Formula, System, Functional, Remark, Stable charge across the gap of In0.5Ga0.5As [e]
vacant oxygen site near the boundary between the Al2O3 overlayer and arsenic-terminated In0.5Ga0.5As(001), "4.1 Å into the amorphous Al2O3 from interface 1, the upper As-terminated (001) face of In0.5Ga0.5As against Al2O3, at a site bonded to 3 Al", r2SCAN meta-GGA, one site in one model; shallow levels aren't counted, 0.00